Compound, Space group, experimental value, Method, Remark, Magnetic moment per atom [μB/atom]
rhombohedral Cd₅Te₄S, #160, -, HSE06+D3, -, 0.0
rhombohedral Mg₄Pd₃Cu, #166, -, DFT-r2SCAN, -, 0.0
rhombohedral Cu₂Cd₃P₁₀, #160, -, DFT-r2SCAN, -, 0.0
Nb6Co16Ge7, Fm-3m, -, DFT-r2SCAN, -, 0.0
Sr2MnZrO6, Fm-3m, -, r²SCANh, -, 0.0
Rh3In2Sn2, C2/m, -, DFT-r2SCAN, -, 0.0
Co2(PO4)(OH), Pnnm, -, r²SCAN+U+rVV10, -, 0.0
Ti8C3N2, C2/m, -, DFT-r2SCAN, -, 0.0
triclinic BaBS₃, #1, -, r²SCAN+rVV10, -, 0.0
BaNiGe3, I4mm, -, DFT-r2SCAN, -, 0.0
orthorhombic SrMg₂Pd, #63, -, DFT-r2SCAN, -, 0.0
monoclinic Ca₂LaTaO₆, #4, -, DFT-r2SCAN, -, 0.0
Ta2Ga, I4/mcm, -, DFT-r2SCAN, -, 0.0
B2 TbZn, -, saturation moment per atom = 4.18 μB (CsCl type), DFT-PBEsol, 4f moments left out, 0.0
hexagonal ScAuGe, #186, -, DFT-r2SCAN, -, 0.0
tetragonal Ti₄TaN₄, #87, -, DFT-r2SCAN, -, 0.0